Computed values

monoclinic HfO2, (Ti_Hf + N_i) complex, total magnetic moment 0 μB for q = +3 and 1 μB for q = +2, metastable configuration at q = +3; DD-r²SCAN (remark: such barriers missed their lab check, and real ones can be far lower); Marcus capture barrier (electron capture at charge +3) 2.22 eV
alpha-Al2O3, Ta_Al, total magnetic moment 0 μB for q = +2 and 1 μB for q = +1; HSE (remark: such barriers missed their lab check, and real ones can be far lower); Marcus capture barrier (electron capture at charge +2) 1.25 eV; classical capture barrier from the configuration-coordinate curves (hole capture at charge +1) 2.39 eV; Marcus capture barrier (hole capture at charge +1) 2.10 eV
ZB AsGa, (Zn_Ga + V_As) complex, total magnetic moment 0 μB for q = 0 and 1 μB for q = -1, metastable configuration at q = 0; HSE (remark: one charge is never the lowest (negative U); other motions may carry the capture; one vibration describes it poorly; such barriers missed their lab check, and real ones can be far lower); Marcus capture barrier (hole capture at charge -1) 0.24 eV
wurtzite GaN (P63mc), Cd on Ga's site next to a vacancy of Ga, net spin 2 μB at charge 0 and 3 μB at charge -1, in a metastable form at charge 0; HISS (remark: the same atoms are lower as another defect; may be a broken-symmetry spin state; the spin is unsure; the carrier's state changes on the way, so the curve is extrapolated; the carrier changes its orbital on the way; such barriers missed their lab check, and real ones can be far lower); Marcus capture barrier (electron capture at charge 0) 1.23 eV